hydroxylated monoclinic HfO2(-111), with 2.3 terminal OH and 2.3 bridging OH per nm², reaction [C6H6N]* + HfCl4 → Cl* + [C6H6N]HfCl3 at a full inhibitor layer of aniline (bound by aniline + OH* → C6H6N* + H2O; 4.6 per nm²), 1.31 nm² cell, gas at 10 Pa / transition-state theory on rev-vdW-DF2//r2SCAN+rVV10 (remark: not checked against measurements; a higher saddle may lie on the way; an unconfirmed saddle; with estimated vibrations) / log₁₀ of the net reaction rate per surface site (s⁻¹) at 150 °C, side reactions ignored -34.5 / log₁₀ of the net reaction rate per surface site (s⁻¹) at 250 °C, side reactions ignored -28.2 / log₁₀ of the net reaction rate per surface site (s⁻¹) at 350 °C, side reactions ignored -23.9
a-SiO2 (4.1 OH/nm²), reaction O-H* + AlHMe2 → O-AlHMe* + CH4 (AlHMe2 = hydridodimethylaluminium) at a full inhibitor layer of (dimethylamino)trimethylsilane (bound by SiMe3(NMe2) + H* → SiC3H9* + C2H7N; 2.8 per nm²), 1.45 nm² periodic slab, gas held at 10 Pa / transition-state theory on r2SCAN+rVV10 (remark: not checked against measurements; one patch of a glass that a learned potential made; the slab has a lower form; with estimated vibrations) / log₁₀ of the net reaction rate per surface site (s⁻¹) at 150 °C, side reactions ignored -2.7 / log₁₀ of the net reaction rate per surface site (s⁻¹) at 250 °C, side reactions ignored -2.6 / log₁₀ of the net reaction rate per surface site (s⁻¹) at 350 °C, side reactions ignored -2.5
bare C54-TiSi2(001), reaction C5H7O2* + H2O → Hacac + OH* at a full inhibitor layer of acetylacetone (enol) (bound by Hacac → C5H7O2* + H*; 2.6 per nm²), 1.57 nm² cell, gas at 10 Pa / transition-state theory on optB88-vdW//r2SCAN+rVV10 (remark: r2SCAN+rVV10 missed its lab check on layers' densities and losses; a structure isn't fully relaxed; includes a rearrangement of the surface; the slab has a lower form) / log₁₀ of the net reaction rate per surface site (s⁻¹) at 150 °C, side reactions ignored -11.3 / log₁₀ of the net reaction rate per surface site (s⁻¹) at 250 °C, side reactions ignored -7.9 / log₁₀ of the net reaction rate per surface site (s⁻¹) at 350 °C, side reactions ignored -5.6 / log₁₀ of the net reaction rate per surface site (s⁻¹) at 450 °C, side reactions ignored -3.9
a-Al2O3 (7.2 OH/nm²), reaction O-[C6H12BO2]* + MoO2Cl2 → O-MoO2Cl* + [C6H12BO2]Cl at a full inhibitor layer of pinacolborane (bound by HBpin + H* → BC6H12O2* + H2; 2.7 per nm²), 1.11 nm² periodic slab, gas held at 10 Pa / transition-state theory on r2SCAN+rVV10 (remark: not checked against measurements; an unconfirmed saddle; one patch of a glass that a learned potential made; the slab has a lower form; with estimated vibrations) / log₁₀ of the net reaction rate per surface site (s⁻¹) at 250 °C, side reactions ignored -4.0 / log₁₀ of the net reaction rate per surface site (s⁻¹) at 400 °C, side reactions ignored -3.3 / log₁₀ of the net reaction rate per surface site (s⁻¹) at 550 °C, side reactions ignored -2.9
bare TiN(100) surface, reaction Mo(CO)6 → Mo(CO)5* + CO* at a full inhibitor layer of benzenethiol (bound by PhSH → C6H5S* + ½ H2; 2.8 per nm²), 1.78 nm² periodic slab, gas held at 10 Pa / transition-state theory on r2SCAN+rVV10 (remark: not checked against measurements; from a constrained structure, not a true saddle; its electronic state is in doubt; the inhibitors move aside, over an unknown barrier; the product can fall back, so it assumes a further step that takes 1 s; with estimated vibrations) / log₁₀ of the net reaction rate per surface site (s⁻¹) at 150 °C, side reactions ignored -17.1 / log₁₀ of the net reaction rate per surface site (s⁻¹) at 250 °C, side reactions ignored -16.9 / log₁₀ of the net reaction rate per surface site (s⁻¹) at 350 °C, side reactions ignored -16.7
clean ruthenium (0001) surface, reaction [C12H28NSi]* + Ru(EtCp)2 → EtCp* + [C12H28NSi]Ru(EtCp)* (Ru(EtCp)2 = bis(ethylcyclopentadienyl)ruthenium) at a full inhibitor layer of (dimethylamino)dimethyl(octyl)silane (bound by SiMe2(nOct)(NMe2) → SiC12H28N* + ½ H2; 1.9 per nm²), less one molecule per cell,, 1.57 nm² periodic slab, gas held at 10 Pa / transition-state theory on rev-vdW-DF2//r2SCAN+rVV10 (remark: not checked against measurements; a structure isn't fully relaxed; from a constrained structure, not a true saddle; the final products' energy is unknown; the reference layer relaxed to a lower form; with estimated vibrations) / log₁₀ of the net reaction rate per surface site (s⁻¹) at 150 °C, side reactions ignored -36.9 / log₁₀ of the net reaction rate per surface site (s⁻¹) at 250 °C, side reactions ignored -30.2 / log₁₀ of the net reaction rate per surface site (s⁻¹) at 350 °C, side reactions ignored -25.5
a-Si3N4 surface bearing 4.3 NH2 groups and 4.3 NH groups per nm², reaction N-H* + Al(iBu)3 → N-Al(iBu)2* + isobutane (Al(iBu)3 = triisobutylaluminium), 2.33 nm² periodic slab, gas held at 10 Pa / transition-state theory on rev-vdW-DF2//r2SCAN+rVV10 (remark: this method missed its lab check on sticking probabilities; a lower path may exist; its edge-sharing tetrahedra may be unusually reactive; one patch of a glass that a learned potential made; the slab has a lower form) / log₁₀ of the net reaction rate per surface site (s⁻¹) at 150 °C, side reactions ignored -2.2 / log₁₀ of the net reaction rate per surface site (s⁻¹) at 250 °C, side reactions ignored 0.1 / log₁₀ of the net reaction rate per surface site (s⁻¹) at 350 °C, side reactions ignored -0.3 / log₁₀ of the net reaction rate per surface site (s⁻¹) at 450 °C, side reactions ignored -0.9
clean copper (111) surface, reaction Si(OH)(OtBu)3 → C12H27O4Si* + H* (by O-H scission; Si(OH)(OtBu)3 = tris(tert-butoxy)(hydroxy)silane) at a full inhibitor layer of butanethiol (bound by BuSH → C4H9S* + ½ H2; 6.1 per nm²), less one molecule per cell,, 1.48 nm² periodic slab, gas held at 10 Pa / transition-state theory on r2SCAN+rVV10 (remark: not checked against measurements; a surface atom is drawn up, over an unknown barrier; from a constrained structure, not a true saddle; the final products' energy is unknown; the inhibitors move aside, over an unknown barrier; with estimated vibrations) / log₁₀ of the net reaction rate per surface site (s⁻¹) at 150 °C, side reactions ignored -37.0 / log₁₀ of the net reaction rate per surface site (s⁻¹) at 250 °C, side reactions ignored -30.3 / log₁₀ of the net reaction rate per surface site (s⁻¹) at 350 °C, side reactions ignored -25.7
amorphous MoO3 with 4.1 OH per nm² (a model of molybdenum's native oxide), reaction C6H6N* + H2 → aniline + H* at a full inhibitor layer of aniline (bound by aniline + OH* → C6H6N* + H2O; 2.7 per nm²), 1.46 nm² cell, gas at 10 Pa / transition-state theory on r2SCAN+rVV10 (remark: this method missed its lab check on layers' densities and losses; a lower path may exist; a structure isn't fully relaxed; one patch of a glass that a learned potential made) / log₁₀ of the net reaction rate per surface site (s⁻¹) at 150 °C, side reactions ignored -19.1 / log₁₀ of the net reaction rate per surface site (s⁻¹) at 250 °C, side reactions ignored -14.9 / log₁₀ of the net reaction rate per surface site (s⁻¹) at 350 °C, side reactions ignored -12.1 / log₁₀ of the net reaction rate per surface site (s⁻¹) at 450 °C, side reactions ignored -10.0
bare W(110), reaction SiH(NMe2)3 → Si(NMe2)3* + H* (SiH(NMe2)3 = tris(dimethylamino)silane) at a full inhibitor layer of aniline (bound by aniline → C6H6N* + ½ H2; 2.7 per nm²), less one molecule per cell,, 1.48 nm² cell, gas at 10 Pa / transition-state theory on optB88-vdW//r2SCAN+rVV10 (remark: not checked against measurements; assumes that the H is carried off; with estimated vibrations) / log₁₀ of the net reaction rate per surface site (s⁻¹) at 150 °C, side reactions ignored 1.5 / log₁₀ of the net reaction rate per surface site (s⁻¹) at 250 °C, side reactions ignored 0.4 / log₁₀ of the net reaction rate per surface site (s⁻¹) at 350 °C, side reactions ignored -0.3
Si0.5Ge0.5(100) with OH on each dimer's Si and H on its Ge, on alternate sides of the row, reaction O-H* + Ru(tmm)(CO)3 → O-Ru(CO)3(tmm·H)* (Ru(tmm)(CO)3 = tricarbonyl(trimethylenemethane)ruthenium) at a full inhibitor layer of (dimethylamino)trimethylsilane (bound by SiMe3(NMe2) + H* → SiC3H9* + C2H7N; 3.3 per nm²), less one molecule per cell,, 1.22 nm² periodic slab, gas held at 10 Pa / transition-state theory on optB88-vdW//r2SCAN+rVV10 (remark: not checked against measurements; one random arrangement of the alloy; the product can fall back, so it assumes a further step that takes 1 s; with estimated vibrations) / log₁₀ of the net reaction rate per surface site (s⁻¹) at 150 °C, side reactions ignored -12.2 / log₁₀ of the net reaction rate per surface site (s⁻¹) at 250 °C, side reactions ignored -12.6 / log₁₀ of the net reaction rate per surface site (s⁻¹) at 350 °C, side reactions ignored -12.9